Calculated properties

According to rev-vdW-DF2, Hhfac adsorbed on Ru(0001) (Hhfac: hexafluoroacetylacetone (enol)) (remark: this method missed its lab check) has an adsorption energy (negative if bound) of -2.27 eV and a formation energy (against H2O(g), CH4(g), HF(g) and H2(g)) of 7.48 eV.
At the rev-vdW-DF2//r2SCAN+rVV10 level, CF2 adsorbed on bare bixbyite Y2O3(111) (coverage 0.52 per nm², intact) (remark: not checked against measurements; at best metastable, as a reacted form is lower in r2SCAN+rVV10) shows an adsorption energy (negative if bound) of -2.08 eV.
At the RPBE//rev-vdW-DF2 level, Al(Me-amd)I2 adsorbed on Al/Ir-terminated IrAl(110) (Me-amd: N,N'-dimethylacetamidinate) (remark: the same calculation in rev-vdW-DF2 missed its lab check; an adsorbate has partly split; some starts fell apart, so it may be short-lived) shows an adsorption energy (negative if bound) of -0.53 eV and a formation energy (against Al(s), CH4(g), NH3(g), HI(g) and H2(g)) of 1.69 eV.
At the RPA+rSE@PBEsol//r2SCAN+rVV10 level, HCl adsorbed on Br-terminated Si(100)-(2×1) with one Br per dimer atom (intact molecule, surface coverage 0.85 nm^-2) (remark: not checked against measurements) shows an adsorption energy (negative if bound) of -0.18 eV.
According to r2SCAN+rVV10, SiCl4 adsorbed on Cl-terminated Ge(100)-(2×1) with one Cl per dimer atom (intact molecule, surface coverage 0.78 nm^-2) (remark: not checked against measurements) has an adsorption energy (negative if bound) of -0.27 eV.
At the rev-vdW-DF2//r2SCAN+rVV10 level, HfI4 precursor or gas species adsorbed on hydroxylated anatase TiO2(001), terminal OH site density 4.7/nm² (intact molecule, surface coverage 0.78 nm^-2) (remark: not checked against measurements; the real surface's reconstruction is left out) shows an adsorption energy (negative if bound) of -1.04 eV.
According to r2SCAN+rVV10, SiH2 on amorphous Al2O3 with 7.2 OH/nm² (intact molecule, surface coverage 0.90 nm^-2) (remark: not checked against measurements; one small patch, and a learned potential made the glass; the surface is metastable, as it has a lower form; at best metastable, as a reacted form is lower in r2SCAN+rVV10; a bond of the surface opens) has an adsorption energy (negative if bound) of -2.18 eV.
According to HSE06-D3//r2SCAN+rVV10, tBuCOOH adsorbed on hydroxylated monoclinic HfO2(-111), with 2.3 terminal OH and 2.3 bridging OH per nm² (coverage 0.76 per nm², intact) (remark: not checked against measurements; at best metastable, as a reacted form is lower in r2SCAN+rVV10) has an adsorption energy (negative if bound) of -1.75 eV.